## Pd3AuSn2 (P-3m1), -1% uniaxial strain along [1-100]
GGA-PBEsol results
volume: 17 Å³ per atom

## monoclinic InGaO<sub>3</sub>, -1.6% isotropic strain within the (001) plane
GGA-PBEsol results
computed smallest direct gap: 1.843 eV
experiment: unstrained InGaO3 (β-Ga2O3 type, C2/m): band gap = 3.3 eV (approximate)

## MnFePtNi (P3m1)
GGA-PBEsol results
remark: doubtful
density of states within about 0.2 eV of the Fermi level: 0.990 states/eV per atom
mean Fermi velocity: 3.092 10⁵ m/s
spin polarisation near the Fermi level: 9.21 %
largest spin moment on one atom: 1.696 μB
Drude plasma energy (mean over directions): 5.472 eV
Drude plasma energy (in the basal plane): 6.212 eV

## W2ReS5Se, 2D sheet
GGA-PBE results
mean distance to the nearest neighbour: 2.420 Å
height between the outermost atoms: 3.291 Å
lattice constant a: 3.264 Å
lattice constant b: 16.58 Å
mean distance from the Re site to its 6 nearest neighbours: 2.427 Å

## CdZnW2O8 (P2), +1.2% uniaxial strain along [100]
GGA-PBEsol results
computed band gap: 2.9 eV

## Fe (I4/mmm), +2.4% isotropic strain within the (001) plane
GGA-PBEsol results
density of states within about 0.4 eV of the Fermi level: 1.492 states/eV per atom
highest zone-centre vibration of the computed cell: 219.0 cm⁻¹
largest spin moment on one atom: 1.132 μB
energy relative to the unstrained cell: 19.75 meV/atom
mean in-plane stress, positive in tension: 11.71 GPa
experiment: unstrained Fe (γ (fcc)): ordered moment = 0.7 μB (for Fe, precipitates in fcc copper, 1.5-4.6 K, neutron diffraction)

## WN<sub>2</sub> (Fd-3m), uniaxial [001] strain of +3%
GGA-PBEsol results
energy relative to the unstrained cell: 4.243 meV/atom
uniaxial stress, positive in tension: 1.846 GPa

## PdPt2 (P-3m1)
GGA-PBE results
formation energy: 0.0 eV per atom

## InGa<sub>2</sub>AlO<sub>6</sub> (R3), uniaxial [0001] strain of -1.5%
GGA-PBEsol results
remark: doubtful
hole mass (harmonic mean over directions): 1.714 m_e

## rhombohedral CsGeCl<sub>3</sub> (R3m), +1.5% isotropic strain within the (0001) plane
GGA-PBE results
lowest optical phonon at the zone centre (negative if imaginary): 26.62 cm⁻¹

## Fe2Ni4GeSi (P4/mmm), +2% biaxial strain in the (001) plane
GGA-PBE results
computed band gap: 0.0 eV

## Pd<sub>3</sub>Te (Fm-3m)
DFT-LDA results
formation energy: -0.2 eV per atom